DFT results

Compound & Space group & Case & Theory & Remark & γ_surf [J/m²] \\
\hline
MnPt3B & Pm-3m & (210) surface & r2SCAN & perhaps lowered by a distortion & 0.93 \\
Co4GaY4 & C2/m & (20-1) slab & r2SCAN & - & 1.21 \\
Bi2Br3I6K3 & P-3m1 & (11-20) slab & r²SCAN+rVV10 & perhaps lowered by a distortion & 0.14 \\
BaZn & Pm-3m & (221) slab & r2SCAN & perhaps lowered by a distortion & 0.48 \\
B2C6Ca & Fmm2 & (010) slab & r2SCAN & - & 0.99 \\
ScPt2B & P6222 & (11-23) surface & r2SCAN & - & 2.02 \\
O4SnZr & P2/c & (010) slab & r²SCAN+rVV10 & - & 1.65 \\
HgHfS2 & P2/m & (0001) surface, another cut & r²SCAN+rVV10 & - & 0.26 \\
NbV3C2 & Imma & (211) surface & r2SCAN & - & 2.70 \\
Sr6Ga7O16 & I-43d & (110) surface & r2SCAN & - & 0.89 \\
Ge2Hf2Nb & P4/mbm & (210) slab & r²SCAN+rVV10 & - & 2.53 \\
Cu7In8NaTe16 & I-4 & (114) slab & r2SCAN & - & 0.36 \\